Computed values

clean 2×1-reconstructed Si(001) surface, band of the Ge-Si stretch of SiH bonded to two Cl and Ge (one mode per cell) at the reacting site after the step SiH2Cl2(g) → SiHCl2* + H* (at the two atoms of one dimer (bare Ge and bare Ge)), simulation cell of 2.4 nm²
functional: PBEsol
remark: the product may have lower forms
harm. freq.: 340 cm⁻¹

a-InGaO (In:Ga = 1:1), O atom (bonded to 1 In and 2 Ga at 1.86 to 2.09 Å), sample 8, generated by quenching, no defect introduced
functional: LAK on r²SCAN geometries
remark: such values missed their lab check; a learned potential made the glass
¹⁷O quadrupole coupling constant (C_Q): 5.39 MHz

Zn adatom on Rh(111) precovered with 15.9 Zn atoms per nm², A = 1.57 nm²
functional: RPBE//rev-vdW-DF2
remark: the same calculation in rev-vdW-DF2 missed its lab check on clean surfaces
adsorbate binding energy (negative = attractive): -0.06 eV

amorphous multicomponent oxide with In, Ga and Zn cations in a mole ratio of 1:4:1, Ga atom (bonded to 5 O; 3.41 Å from the defect) at an O vacancy (charge 0; the missing O was bonded to 1 In and 2 Ga; nearest metals Ga at 1.8 Å, In at 1.8 Å, Ga at 2.6 Å, Ga at 3.3 Å and Ga at 3.3 Å)
functional: r2SCAN
remark: not checked against measurements; a learned potential made the glass; with the core hole its sign may differ
Ga 1s XPS binding energy shift (initial-state approximation) referenced to the mean of all Ga sites in the defect-free film: -0.22 eV
defect-induced initial-state shift in the Ga 1s binding energy of the same atom: 0.14 eV

oxygen interstitial near the heterointerface of an amorphous Al2O3 film on amorphous In3GaZn2O8, 6.2 Å deep in amorphous In3GaZn2O8 measured from interface 2, +2 state with 1 In and 2 O neighbours, -2 state with 2 In and 1 Zn neighbours
functional: HISS
remark: one site in one model; shallow levels aren't counted; the defect moves or rebonds away from this site; its depth differs with its charge
most stable defect charge state with the Fermi energy at the amorphous In3GaZn2O8 valence-band edge: 2 e
stable defect charge for the Fermi level at the bottom of the conduction band of amorphous In3GaZn2O8: -2 e

C (carbon) (space group No. 227), pair made of Ge on a lattice site and Mg on a lattice site, charge -1, spin 1/2, about Cs symmetry, nucleus: C with 2 C at 1.44 Å, 1 Mg at 1.81 Å and 1 Ge at 2.01 Å, with the most spin
functional: PBEsol on HSE06 geometries
A_iso(¹³C): 107 MHz
¹³C anisotropic hyperfine parameter b (A∥ = a + 2b): 41.6 MHz
net spin within the atom's Voronoi cell: 0.356 electrons

monoclinic hafnia, pair made of a Sr-for-Hf substitution and a Zr-for-Hf substitution, charge -1, spin 1/2, about C1 symmetry, nucleus: Zr with 7 O at 1.94 to 2.29 Å, part of the defect, 3.84 Å from the atom with the most spin
functional: PBEsol on HSE06 geometries
remark: the isotropic part lacks core polarization
Zr-91 spin-dipolar hyperfine constant A_dip (A∥ = A_iso + 2A_dip): -0.07 MHz

(0001) surface of GaN with an Cl : top-Ga ratio of 3 : 4, reaction Ga* + Cl* + HBr(g) → GaBr* + HCl(g) at a top Ga atom (originally bonded to 3 N and 2 Cl), cell area 1.05 nm²
functional: ωB97M-V//r²SCAN+rVV10
remark: not checked against measurements; the polar slab has an unscreened field
ΔE_uptake of the ligand: -0.20 eV

Pd2Al3 (space group No. 164)
functional: r2SCAN
remark: not checked against measurements
ballistic conductance per cross-sectional area of the bulk crystal for [2-1-10] transport at room temperature: 0.538 ×10¹⁵ S/m²

monoclinic gallium(III) oxide, pair made of a Ge-for-Ga substitution and a Mg-for-Ga substitution, charge +1, spin 1/2, on the Ga site with 4 O at a mean 1.84 Å and the Ga site with 6 O at a mean 2.00 Å, about C1 symmetry, nucleus: O with 2 Ga at 1.90 Å and 1 Mg at 2.10 Å, with the most spin
functional: r²SCAN on HSE06 geometries
remark: in a test radical the isotropic part was over 25% off the all-electron value
a_iso(¹⁷O): -91.1 MHz
anisotropic part b of the ¹⁷O hyperfine interaction (A∥ = a_iso + 2b): -81.5 MHz

clean C54 TiSi2(001) surface, surface Ti atom (bonded to 8 Si, and to Cl and W of the adsorbate; level with the adsorbate-free surface's top heavy atom; one of 2 alike) beside intact adsorbed WCl5, adsorbed at an areal density of 0.64/nm²
functional: r²SCAN+rVV10
remark: the thin slab distorts; the surface is metastable, as it has a lower form; at best metastable, as a reacted form is lower
minimum bond distance r_min(Ti–Si): 2.57 Å
longest Ti–Si bond: 2.84 Å
Ti–Cl(ads) bond length: 2.35 Å
Ti–W(ads) bond length: 3.09 Å

WO2Cl2* → WO2Cl* + Cl* on O-precovered, Si-terminated tetragonal WSi2(112) (12.9 O/nm²), A = 1.24 nm²
functional: harmonic transition-state theory on rev-vdW-DF2
remark: this method missed its lab check on clean surfaces' barriers; the surface itself rearranges; the layer rearranges into a higher form than its reference, and a lower one may exist; may include a further rebuilding of the surface
log10 of the reverse rate constant in s⁻¹ at 300 °C, per site at unit coverages: -5.8

Mg diffusion along the coincidence interface of Cu(001) with TiN(001), 13:9 heterointerface supercell, azimuthal angle 33.7°, misfit strain of 1.5% and 1.5% accommodated in TiN
functional: PBEsol
remark: the same calculation in r2SCAN missed its lab check; an idealized interface
Mg–V pair migration energy along [110] (Cu sites): 1.04 eV
Mg–V pair migration energy along [-110] (Cu sites): 1.04 eV
Em^[110] (Mg interstitial/interstitialcy): 1.72 eV
Em^[-110] (Mg interstitial/interstitialcy): 1.72 eV

Nb substituting for one Si atom at a depth of 2.3 Å in Mo/Si-terminated tetragonal MoSi2(110)
functional: BEEF-vdW on rescaled rev-vdW-DF2 geometries
remark: the same calculation in rev-vdW-DF2 missed its lab check on pure metals
formation energy of substitutional Nb on the Si site (referenced to the elemental solids): 1.80 eV
energy of the impurity at this site relative to the same kind of site 4.5 Å deep (negative means more stable here): -0.51 eV

cubic SrTiO3 (Pm-3m) doped with Zr on 6.25% of the Ti sites (1.0×10²¹ cm⁻³), without spin-orbit coupling, periodic arrangement of neutral dopant atoms, undoped bulk r2SCAN cell dimensions
functional: HSE06 on r²SCAN geometries
remark: not checked against measurements; forms that distort the whole host were lower
conduction-band velocity normalised to the undoped value, after correction for supercell folding, at the energy to which one electron per dopant would fill the band: 1
conduction-band unfolding weight at the nominal Fermi energy for one electron per impurity: 84 %
Zr character of the conduction band at the Fermi level corresponding to one electron per dopant: 1.7 %
projected weight of the undoped conduction band on the atom to be replaced, at the level one electron per dopant would reach: 6.1 %

thermal ALD of Mo on Mo(321) from Mo(PhEt)2, then H2, doses: 10 Pa for 2 s then 100 Pa for 10 s, with 5 s purges, PhEt: ethylbenzene
functional: a mean-field microkinetic model on rev-vdW-DF2 (worse than guessing on published processes)
remark: this model missed its lab check; every site acts as a step edge in the model; the precursor already loosens a ligand as it lands; the model has no sink for the precursor's carbon, so any that stays limits growth; saturation is unsure, as dense layers rebuild the surface; no growth of Mo, with solid MoC favoured; that may be false, as this functional puts deposition too far uphill
net Mo GPC at 200 °C: 0.00 atoms/nm²
net Mo GPC at 300 °C: 0.00 atoms/nm²